Crystal; Functional; Remark; Result
magnesium-doped GaN with a dopant concentration of 10^17 cm⁻³, annealed at 800 °C after growth at 1250 °C, an anion share of 1 and a hydrogen partial pressure of 10^−2 bar; VASP (PBEsol with hybrid band edges); hydrogen from H2 or its compound with the anion, whichever gives it the lower chemical potential; acceptor transition level relative to the VBM 0.529 eV
crystal of Cu2O grown at anion share 0.62 and a temperature of 1100 °C, with nitrogen doping of 10^17.1 per cm³; VASP (PBEsol with hybrid band edges); -; "acceptor transition level relative to the VBM 0.512 eV; log10 of the compensating charge concentration in cm⁻³ 19.7"
GaSb, doped with 10^19 cm⁻³ Zn, grown at 700 °C with anion share 1; HSE (33% exact exchange) with PBEsol spin-orbit shift; -; acceptor transition level relative to the VBM 0.0106 eV
crystal of GeO2 grown at anion share 1 and a temperature of 1000 °C, with aluminum doping of 10^15.5 per cm³; VASP (PBEsol with hybrid band edges); -; acceptor transition level relative to the VBM 0.313 eV